Within r²SCAN, Na2Np2VS6 (C2/m, monoclinic) is found to have a minimum V–S interatomic distance of 2.53 angstrom, a minimum Np–S interatomic distance of 2.70 angstrom and a minimum Na–S interatomic distance of 2.87 angstrom. La2Pd4InAl (P-3m1) was studied in r²SCAN, where its minimum Pd–Al interatomic distance equals 2.69 angstrom, its minimum Pd–In interatomic distance equals 2.72 angstrom and its minimum La–Pd interatomic distance equals 3.00 angstrom. K2OsBr6 (C2/m, monoclinic) was studied in r²SCAN+rVV10, where its minimum Os–Br interatomic distance equals 2.46 angstrom and its minimum K–Br interatomic distance equals 3.34 angstrom. Within r²SCAN+rVV10, Sc2BrCl2 (C2/m, monoclinic) is found to have a minimum Sc–Cl interatomic distance of 2.50 angstrom and a minimum Sc–Br interatomic distance of 2.65 angstrom. Within r²SCAN+rVV10, Rb5CuP2 (P63/mmc, hexagonal) is found to have a minimum Cu–P interatomic distance of 2.21 angstrom, a minimum Rb–P interatomic distance of 3.36 angstrom and a minimum Rb–Cu interatomic distance of 3.38 angstrom. Within r²SCAN, Y2PdPtGa4 (Amm2) is found to have a minimum Ga–Ga interatomic distance of 2.57 angstrom, a minimum Pd–Ga interatomic distance of 2.63 angstrom, a minimum Pt–Ga interatomic distance of 2.64 angstrom, a minimum Y–Pd interatomic distance of 2.93 angstrom and a minimum Y–Pt interatomic distance of 2.93 angstrom. Within r²SCAN+rVV10, C15H21NO3 (P21, monoclinic) is found to have a minimum C–H interatomic distance of 1.08 angstrom, a minimum C–O interatomic distance of 1.37 angstrom, a minimum C–C interatomic distance of 1.39 angstrom and a minimum C–N interatomic distance of 1.46 angstrom. Within r²SCAN+rVV10, ordered K1.5Na0.5Po (Ibam, orthorhombic) is found to have a minimum Na–Po interatomic distance of 3.26 angstrom and a minimum K–Po interatomic distance of 3.46 angstrom.